Simulation summary

Calculations on Mg on Hf's site next to S on O's site in monoclinic HfO2 in P21/c (charge +1, spin 1/2, on the O site with 3 Hf at a mean 2.08 Å, about C1 symmetry) with DD-PBE0 on HSE06 geometries (remark: this charge is never the stable one) yield a spin population summed over all Hf atoms of 0.03 electrons, a spin population summed over all Mg atoms of 0.00 electrons, a spin population summed over all O atoms of 0.37 electrons and a spin population summed over all S atoms of 0.60 electrons. Calculations on the La-W pair (La_Hf–W_Hf) in ordered Hf₀.₅Zr₀.₅O₂ in #7 (polar orthorhombic, layer-by-layer Hf/Zr ordering on (001), defect charge -2, total spin 3/2, defect point group ≈ C1) with HSE yield a spin population summed over all Hf atoms of 0.03 electrons, a spin population summed over all La atoms of 0.01 electrons, a spin population summed over all O atoms of 0.62 electrons, a spin population summed over all W atoms of 2.19 electrons and a spin population summed over all Zr atoms of 0.15 electrons.